Computed values

formula  space group  system  functional  crystallographic density D_x [g cm⁻³]  average nearest-neighbor distance [Å]  cell parameter a [Å]  unit-cell edge length c [Å]
In2GaAlN4  P3m1  20% unlike-species pairs, P3m1 ordering  PBE  5.842  2.010  3.370  22.10